First-principles data

## VInO4 (I4_1/a, #88)
DFT-PBEsol results
ΔEf: -2.05 eV/atom